ZnCu6 (space group R-3m), +3% biaxial strain in the (0001) plane by DFT-PBEsol => ε⊥ (normal to the (0001) plane) -2.013 %
VTiHfN3 (space group C2/c) by PET-OMat-S (machine-learned potential) => formation enthalpy -1.52 eV atom⁻¹